First-principles data

compound  symmetry  case  method  remark  result
C26H28N4O2  P21/c  under 0.5 GPa  PET-OMat-S+D3(BJ) (machine-learned potential)  without LO-TO splitting  highest zone-center phonon frequency 3136 cm⁻¹
WRbCsO4  I-4  -  SCAN+rVV10  -  mean electron effective mass 0.64 electron masses